First-principles data

Within r²SCAN+rVV10, Zn_Ga at the 180° (21-30) domain wall in wurtzite GaN (array of kinks spaced 2.5 cells apart on an IDB*, wall moves as the kinks move, defect of charge -1, wall area 87 Å²/defect) (remark: not checked against measurements) is found to have a DW migration barrier, defect-free, same wall area of 1.138 eV.